First-principles data

Cs₂TeS₂ (#36) by LDA → mean atomic volume 32.6 Å^3/atom
Pt3Cd2 (P-3m1) by MS0 → mean atomic volume 16.2 Å^3/atom
TiW3CN3 (Pmm2) by LDA → mean atomic volume 9.8 Å^3/atom
B20 RuGe (P213) by r2SCAN → mean atomic volume 14.3 Å^3/atom
GaAl2N3 (P63mc), at 16 GPa by PBEsol → mean atomic volume 10.0 Å^3/atom
TaBa₂O₄ (#139), external pressure of 2 GPa by PBEsol → mean atomic volume 15.4 Å^3/atom
ordered AlP₀.₂₅As₀.₇₅ (#160), external pressure of 4 GPa by r2SCAN → mean atomic volume 21.3 Å^3/atom
Zn₂Ba₂AsSbF₂ (#99), uniaxial [100] strain of -1.5% by r2SCAN → mean atomic volume 22.7 Å^3/atom